We ran HSE06 on a vacant N site close to the coherent, pseudomorphic Al₀.₂₅Ga₀.₇₅N/GaN(0001) interface (1.0 Å into the Al0.25Ga0.75N from interface 1, the Ga face, (0001), of GaN against Al0.25Ga0.75N, at a site bonded to 4 Ga) (remark: one site in one model) and found that its net spin polarization N↑ − N↓ in charge state +1 is 0.00 Bohr magnetons and its shortest Ga-Ga distance across the vacancy in charge state +1 is 3.21 Å.

We ran LDA + Kubo-Greenwood on PBEsol geometries on randomly placed P atoms on Co sites in Co (P63/mmc) (6.2 per 100 lattice sites, begun with parallel moments, atoms at rest, averaged over directions) (remark: not checked against measurements; functionals differ widely on it) and found that its spin-up residual resistivity (spin parallel to the initial moments) is 65 uOhm cm and its residual electrical resistivity of the down-spin subband alone (initial moments taken as spin up) is 130 uOhm cm.

When carbon (P6₃/mmc) (graphitic structure, in tension along [10-10], other stresses relaxed) is calculated with optB88-vdW (remark: the same calculation in r2SCAN+rVV10 missed its lab check), the tensile σ_ideal (first true-stress peak) is 99.6 GPa.

We ran a collision-limit estimate on ωB97M-V//PBE0-D3(BJ) on the gas-phase reaction ZrCp(OMe)3 → ZrCp(OMe)2 + OMe (remark: not checked against measurements) and found that its upper-limit estimate of log10(k∞ / s⁻¹) at T = 200 °C is -29.0, its upper-limit estimate of log10(k∞ / s⁻¹) at T = 300 °C is -20.5 and its upper-limit estimate of log10(k∞ / s⁻¹) at T = 400 °C is -14.5.

We ran r2SCAN+rVV10 on the reaction H2Se(g) → SeH* + H* (dissociative adsorption) at the two atoms of one dimer (bare Si and bare Si) on otherwise H-covered Si(001) with a (2×1) reconstruction (2.36 nm² cell) and found that its ZPE contribution to the adsorption energy of the precursor state before reaction is 0.07 eV and its ZPE contribution to the overall reaction energy, from the separated reactants to the product is 0.08 eV.

When the vanadium–indium neutral-atom pair in isolation (lowest electronic state found) is calculated with scalar-relativistic r2SCAN, the E(HOMO) at a distance of 2 Å is -3.59 eV, the E(HOMO) at a distance of 2.2 Å is -3.44 eV and the E(HOMO) at a distance of 2.4 Å is -3.35 eV.

We ran ωB97M-V//r2SCAN+rVV10 on the reaction O-H* + Si(nPr)Cl3 → O-Si(nPr)Cl2* + HCl (first ligand exchange) on hydroxylated monoclinic HfO₂(1̄11) with 2.3 terminal and 2.3 bridging OH/nm² (1.31 nm² cell) (remark: r2SCAN+rVV10 missed its lab check on barriers; a lower path may exist) and found that its Ea (relative to the path's starting point) is 0.51 eV, its transition-state energy relative to the separated reactants is -0.05 eV, its reverse reaction barrier measured from an intermediate is 1.90 eV and its overall activation energy, largest rise from any state to a later one, with desorption included is 0.82 eV.

We ran r2SCAN ΔSCF on HSE06 geometries on a Si atom (bonded to 3 N at 1.83 to 1.91 Å; 0.0 Å from the defect's centre; 6.9 Å into the amorphous Si3N4 from the interface) at a Si dangling bond (backed by three N) (charge -1; 6.9 Å into the amorphous Si3N4 from the interface) in a stack of SiO₂/Si₃N₄ (remark: atoms' shifts narrowly missed their lab check; one small model of the interface; the frozen core made Si's shifts 12% too large in test molecules) and found that its Si 2p BE shift (reference: mean peak position inside the amorphous Si₃N₄, defect absent) is -2.50 eV.

We ran rev-vdW-DF2 on CO on clean β-Mo₂N(001) (coverage 0.69 per nm², intact) (remark: the same calculation in r2SCAN+rVV10 missed its lab check; the surface is metastable, as it has a lower form) and found that its adsorption energy (negative if bound) is -1.92 eV.

We ran LAK on r2SCAN geometries on an In atom (neighbours O at 2.17, 2.17, 2.19, 2.21, 2.21 and 2.25 Å; nearest metal Zn at 2.96 Å; 7.25 Å from the defect) at an O vacancy (charge +1; the missing O was bonded to 2 Ga and 1 Zn; nearest metals Ga at 1.8 Å, Zn at 2.2 Å, Ga at 2.3 Å, Zn at 3.1 Å and Ga at 3.1 Å) in amorphous 1:3:6 indium-gallium-zinc oxide (remark: not checked against measurements; a learned potential made the glass; it may ionize in a larger cell; the isotropic part lacks core polarization; this form is never the stable one in HSE06) and found that its isotropic hyperfine parameter a for In-115 is 28.8 MHz, its weakest principal hyperfine coupling to the indium-115 nucleus is 28.7 MHz, its principal ¹¹⁵In hyperfine coupling constant of intermediate magnitude is 28.9 MHz and its principal value of A(¹¹⁵In) with the largest magnitude is 28.9 MHz.

We ran r2SCAN ΔSCF on r2SCAN+rVV10 geometries on a Cl atom (in Cl2HMoO2; bonded to Mo; accepting an H bond from O; one of 2 alike) of reacted MoO2Cl2 (split into Cl2MoO (on Ge and H) and O (on Ge and Si)) on OH/H-terminated Si₀.₅Ge₀.₅(100) (OH on Si and H on Ge of each dimer, alternating sides along the row) (coverage 0.82 per nm²) (remark: not checked against measurements; one random arrangement of the alloy; other products may be lower) and found that its Cl 2p3/2 core-level shift (CLS) from the line of Cl bound to Mo in gas-phase MoO₂Cl₂ is -4.05 eV, its initial-state Cl 2p3/2 chemical shift referenced to Mo-bonded Cl in the free MoO₂Cl₂ molecule is -2.26 eV and its final-state relaxation contribution to the Cl 2p3/2 chemical shift from chlorine bonded to molybdenum in the free MoO₂Cl₂ molecule is -1.79 eV.

We ran ωB97M-V//r2SCAN+rVV10 on bis(ethylcyclopentadienyl)ruthenium adsorbed on a full inhibitor layer of methanesulfonic acid (bound by MeSO3H + OH* → CH3SO3* + H2O; 3.4 per nm²) on amorphous SiO2 with 4.1 OH per nm² (1.45 nm² cell) (remark: not checked against measurements; one patch of a glass that a learned potential made; the slab has a lower form) and found that its adsorption energy for molecular (undissociated) adsorption, negative if favourable is -0.87 eV.

When the gas-phase EI fragmentation pathway SiH₃Cl + e⁻ → SiH₃ + Cl⁺ + 2e⁻ is calculated with CCSD(T)//ωB97X-D3(BJ) (remark: not checked against measurements), the thermodynamic energy threshold E_thr at 0 K is 17.50 eV.

When the band of the C-H stretch of CH3 bonded to N (the 3rd highest in wavenumber of 5 such; one mode per cell) at the reacting site after the step Hf(NMe2)4 → Hf(NMe2)3* + NMe2* on clean Ru(0001) surface (1.0 nm² cell) is calculated with r2SCAN+rVV10 (remark: not checked against measurements; the product may have lower forms), the IR intensity per cell from the dynamic dipole normal to the surface is 0.1 km/mol.

When a free-standing (111) slab of polar orthorhombic (Pca21) Hf₀.₅Zr₀.₅O₂ with 5 cation layers (polar axis c, Hf and Zr in alternate planes, with 2 × (O replaced by 2 F) on each face per 45 Å² cell) is calculated with r2SCAN+rVV10 (remark: not checked against measurements), the distance between cation planes 1 and 2, counting from the positively polarised side is 2.971 Å, the distance between cation planes 2 and 3, counting from the positively polarised side is 2.968 Å, the distance between cation planes 3 and 4, counting from the positively polarised side is 2.970 Å and the distance between cation planes 4 and 5, counting from the positively polarised side is 2.981 Å.

When the aqueous reaction in which HF breaks the Ge-Ge bond of the Ge model cluster GeH(OH)₂-GeH₃ (3 further explicit waters, etchant at 1 mol/L, associative path) is calculated with ωB97M-V/SMD//B3LYP-D4 (remark: this method missed its lab check), the ΔE_elec of the reactant complex vs. separated reactants is -36.9 kJ/mol, the electronic energy change from the isolated reactants to the first TS (germanium–fluorine bond formation and 2 hydrogen transfers) is 5.3 kJ/mol, the first-intermediate (adduct) electronic energy relative to the free reactants is -1.1 kJ/mol, the electronic energy at the second saddle point (breaking Ge···Ge bond) with the separated reactants taken as zero is 82.9 kJ/mol, the electronic energy of the second intermediate (bond cleaved, new group on the central atom) relative to the separated reactants is 75.3 kJ/mol and the electronic energy of TS3 (H transfer) relative to the separated reactants is 80.2 kJ/mol.

When an added F atom (bonded to 1 C at 1.33 Å; 1.7 Å into the amorphous SiO2 from the interface at the Si face (0001) of 4H-SiC) at a C dangling bond (backed by three Si, a C adatom over a second-layer C) with added F (charge 0; 1.1 Å into the amorphous SiO2 from the interface at the Si face (0001) of 4H-SiC) in a stack of 4H-SiC with SiO₂ films on its polar faces is calculated with PBEsol ΔSCF on HSE06 geometries (remark: atoms' shifts narrowly missed their lab check; one small model of the interface), the F 1s BE (vs. 4H-SiC VBM, calibrated to one measured line) is 684.82 eV.

We ran B3LYP-D4/C-PCM with no outer waters on the SbF₂(OH)₃²⁻ ion in water solution (roughly square pyramidal, singlet) and found that its highest harmonic frequency is 3774 cm⁻¹.

When the etch reaction ZrF4(s) + H2(g) → ZrHF3(g) + HF(g) of crystalline ZrF₄ (C2/c) is calculated with RPBE//r2SCAN+rVV10 (remark: only r2SCAN+rVV10 has a lab check's verdict), the net reaction energy per atom removed is 2.48 eV.

When the aqueous cleavage of the In-O bond of In(OH)2(H2O)-OZn(OH)(H2O)2 (a cluster model of an oxide of In, Ga, Zn or Sn, such as IGZO or ITO) by HCl (3 further explicit waters, etchant at 1 mol/L, its parts already together, a path on which the metal first binds the new group) is calculated with LC-ωPBE-D3(BJ)/SMD//B3LYP-D4 (remark: this method missed its lab check; the change with temperature is unreliable; the metal has fewer neighbors than in many solids, so may react far more easily than its film; the metal may hold too few waters; ωB97M-V's barriers on metals are below measured ones; forms with a further bridge, which can be much lower, were left out), the log₁₀(k_TST/s⁻¹) per bond (80 °C, [preassociated etchant] = 1 M) is 8.9.

When Sn₂LaLi (Cmcm) (r2SCAN structure, axes c < a < b) is calculated with HSE06 + Boltzmann transport with a constant mean free path (remark: not checked against measurements), the transverse ordinary magnetoresistance Δρ/ρ0 (three-axis mean, B × mean free path = 100 T·nm) is 3.9 %, the transverse ordinary magnetoresistance Δρ/ρ0 (three-axis mean, B × mean free path = 1000 T·nm) is 81 %, the ordinary (orbital) longitudinal magnetoresistance averaged over three axes at a field–mean-free-path product of 100 T nm is 3.2 % and the ordinary (orbital) longitudinal magnetoresistance averaged over three axes at a field–mean-free-path product of 1000 T nm is 45 %.

When a Sb-for-N substitution in beta-silicon nitride (P6₃/m) (on the N site with 3 Si neighbours at a mean 1.74 Å, net spin 1 μB at charge +1 and 0 μB at charge 0) is calculated with DD-r2SCAN (remark: it has rearranged away from the named sites; one charge is never the lowest (negative U); such values missed their lab check), the PL FWHM (0 K, electron capture, initial charge +1) is 0.58 eV and the emission FWHM at 0 K for hole capture in charge state 0 is 0.54 eV.

We ran RPBE-D3//r2SCAN+rVV10 on HNMe2 adsorbed on fluorinated anatase TiO2(101), with 5.2 terminal F and 5.2 bridging F per nm² (coverage 0.86 per nm², intact) (remark: not checked against measurements) and found that its adsorption energy (negative if bound) is -0.79 eV.

When cyclo[CH₂CH₂CH₂CH₂CH₂CH₂CH₂CH₂] adsorbate on the Si-terminated PtSi(011) facet (axes b < a < c) is calculated with RPBE//rev-vdW-DF2 (remark: the same calculation in rev-vdW-DF2 missed its lab check), the adsorption energy E_ads (negative = bound) is 0.34 eV and the E_f (vs. CH₄(g), H₂(g)) is 7.14 eV.

We ran HSE06 on r2SCAN geometries on a Ga atom (bonded to 5 O; 3.94 Å from the defect) at an O vacancy holding two H (charge +2; as one H on metal and a hydroxyl; the missing O was bonded to 3 Ga; nearest metals Ga at 1.8 Å, Ga at 1.9 Å, Ga at 2.4 Å, Ga at 3.1 Å and Ga at 3.5 Å) in non-crystalline Ga₂O₃ (remark: such values missed their lab check; a learned potential made the glass) and found that its ⁷¹Ga QCC (C_Q) is -12.9 MHz.

When SrTiO₃ in the perovskite structure with 1 La and 1 N substituting for Sr and O, respectively, per 8 f.u. (lowest arrangement found, stress-free, space group P1, pseudocubic axes a ≤ b ≤ c) is calculated with PBEsol (remark: the same calculation in r2SCAN+rVV10 missed its lab check; functionals disagree on whether it's polar; the cell is polar, so this may be a frozen ferroelectric's response; omits the quantum motion that keeps real SrTiO3 non-polar), the frequency of the soft mode polarized along a is 49 cm⁻¹, the wavenumber of the soft transverse optical phonon polarised along b is 102 cm⁻¹, the ω_soft (E ∥ c) is 49 cm⁻¹, the soft-mode dielectric strength normalised to the sum over all polar phonons (E ∥ a) is 0.14, the relative weight of the soft mode in the phonon part of the permittivity (E ∥ b) is 0.11 and the proportion of the ionic dielectric response along c arising from the soft phonon is 0.20.

When an O vacancy (charge +1; the missing O was bonded to 3 In; nearest metals In at 2.0 Å, In at 2.2 Å, In at 2.8 Å, Ga at 3.3 Å and Ga at 3.9 Å) in amorphous In-Ga-Zn oxide (In:Ga:Zn = 1:2:1) is calculated with r2SCAN (remark: not checked against measurements; a learned potential made the glass; this form is never the stable one in HSE06), the second-moment width √M2 of the full In, Ga and H ESR hyperfine envelope is 315.9 mT, the overall ESR hyperfine broadening from In, Ga and H nuclei (standard deviation σ, single dominant nucleus excluded) is 107.0 mT and the spin-density participation ratio normalised to a cell of about 170 atoms is 0.052.

We ran HSE06 on an O self-interstitial in cassiterite (tin dioxide) (charge +1, spin 1/2, about C1 symmetry, nucleus: Sn with 6 O at 2.06 to 2.07 Å, 4.27 Å from the atom with the most spin) and found that its Voronoi spin population of the atom is 0.000 electrons.

When a Cu-for-C substitution in 4H-silicon carbide (on the 2a site with 4 Si neighbours at a mean 1.89 Å, with the pure elements as reservoirs) is calculated with HSE06 (remark: not checked against measurements), the midgap formation energy is 6.58 eV, the q minimizing the formation energy E_f(q) at EF = Eg/2 above the VBM is 1 e, the E_form at the VBM (q = +3) is 2.42 eV, the E_form at the VBM (q = +2) is 3.71 eV, the E_form at the VBM (q = +1) is 5.01 eV and the E_form at the VBM (q = 0) is 6.81 eV.

We ran r2SCAN+rVV10//rev-vdW-DF2 on the conversion of adsorbed AlI₃ and adsorbed RhCl₃ into adsorbed AlClI₃ and adsorbed RhCl₂ on Al/Rh-terminated RhAl(110) (remark: this method puts whole depositions too far uphill) and found that its ΔE_rxn (species adsorbed separately) is -0.50 eV.

When the third transition state in the aqueous oxidation of the Ge-Si bond of GeH(SiH3)(OH)-SiH3 (a cluster model of SiGe) by H2O2 (3 further explicit waters, etchant at 1 mol/L, multistep oxidation; at this point: Ge-O forms and O-O breaks) is calculated with ωB97M-V/SMD//B3LYP-D4, the charge of the central Ge in Knizia's intrinsic atomic orbital scheme is 0.06 e, the intrinsic atomic orbital (IAO) charge of the departing silicon is 1.02 e and the Ge-O Wiberg bond order (forming bond) is 0.14.

When the gas-phase dissociative electron attachment e⁻ + HfCl2(OEt) → HfCl2 + OEt⁻ is calculated with CCSD(T)//ωB97X-D3(BJ) (remark: not checked against measurements; spin-contaminated), the thermodynamic energy threshold E_thr at 0 K is 3.63 eV.